DFT results

Q: What does DFT-r2SCAN give for CuPd2F6 (P21/c)?
A: The largest altermagnetic splitting between spin-up and spin-down bands is 0.20 eV, the average AM spin splitting is 0.047 eV and the energy by which the lowest altermagnetic ordering is favored over its best non-AM competitor is 14.4 meV per magnetic atom.

Task: estimate the r2SCAN+U result for NiTeO4 (I41md).
Answer: largest altermagnetic splitting between spin-up and spin-down bands 0.56 eV, average AM spin splitting 0.114 eV and energy by which the lowest altermagnetic ordering is favored over its best non-AM competitor 0.5 meV per magnetic atom

Q: What does r2SCAN+U give for NiRhVO5 (C2/c)?
A: The largest altermagnetic splitting between spin-up and spin-down bands is 0.29 eV, the average AM spin splitting is 0.050 eV and the energy by which the lowest altermagnetic ordering is favored over its best non-AM competitor is 1.2 meV per magnetic atom.

Task: estimate the DFT-r2SCAN result for Mn3SeS2 (Cmcm).
Answer: largest altermagnetic splitting between spin-up and spin-down bands 0.83 eV, average AM spin splitting 0.206 eV and energy by which the lowest altermagnetic ordering is favored over its best non-AM competitor 31.9 meV per magnetic atom

Q: What does r2SCAN+U+rVV10 give for orthorhombic perovskite NaVF3?
A: The largest altermagnetic splitting between spin-up and spin-down bands is 0.01 eV, the average AM spin splitting is 0.001 eV and the energy by which the lowest altermagnetic ordering is favored over its best non-AM competitor is 0.2 meV per magnetic atom.

Task: estimate the DFT-r2SCAN result for CsCuFe2S4 (Cm).
Answer: largest altermagnetic splitting between spin-up and spin-down bands 0.35 eV, average AM spin splitting 0.101 eV and energy by which the lowest altermagnetic ordering is favored over its best non-AM competitor 0.0 meV per magnetic atom

Q: What does r2SCAN+U give for Nd2NiO4 (Cmce)?
A: The largest altermagnetic splitting between spin-up and spin-down bands is 0.10 eV, the average AM spin splitting is 0.013 eV and the energy by which the lowest altermagnetic ordering is favored over its best non-AM competitor is -0.1 meV per magnetic atom.

Q: What does r2SCAN+rVV10 give for KTaVCl7 (P42/mmc)?
A: The largest altermagnetic splitting between spin-up and spin-down bands is 0.22 eV, the average AM spin splitting is 0.040 eV and the energy by which the lowest altermagnetic ordering is favored over its best non-AM competitor is 18.8 meV per magnetic atom.